Calculated properties

We ran CCSD(T)//ωB97X-D3(BJ) on the gas-phase dissociation TeEtF → TeF + C2H5 (remark: not checked against measurements) and found that its bond cleavage energy at 0 K is 2.24 eV.
We ran ωB97M-V/SMD//B3LYP-D4 on the fourth transition state in the aqueous cleavage of the In-O bond of In(OH)2(H2O)-OZn(OH)(H2O)2 (a cluster model of an oxide of In, Ga, Zn or Sn, such as IGZO or ITO) by HF2⁻ (3 further explicit waters, etchant at 1 mol/L, a path on which the metal first binds the new group; at this point: In-O breaks) and found that its WBI of the In–O bond to the leaving group is 0.05, its intrinsic atomic orbital partial charge on the central indium atom is 1.60 e and its net atomic charge of the leaving O from IAO population analysis is -0.86 e.
We ran r²SCAN + T-matrix and Boltzmann transport on Ge_Ga in beta-Ga2O3 (#12) (Ga_tet site, +1 charge state, n_def = 1×10²⁰ cm⁻³, scattering by free carriers not included) (remark: this method missed its lab check on dopants that give free carriers; the defect's scattering is probably a little low; the longest shear waves are probably too slow) and found that its mode-averaged phonon-defect scattering rate at 1 THz with only the interatomic force constants (IFCs) perturbed is 0.024 ns⁻¹.
When a surface Ge atom (bonded to 3 Ge, and to Mo of the adsorbate; 0.5 Å below the adsorbate-free surface's top heavy atom; one of 2 alike) beside reacted Mo(CO)6 (split into C5MoO5 (on Ge) and CO (on Ge)) on clean (100) surface of germanium with p(2×2) ordering of buckled dimers (surface concentration Γ = 0.78 nm⁻²) is calculated with r²SCAN+rVV10 (remark: other products may be lower), the min. Ge-Ge bond distance is 2.42 Å, the length of the longest germanium–germanium bond is 2.48 Å and the Ge–Mo bond length to the adsorbate is 2.84 Å.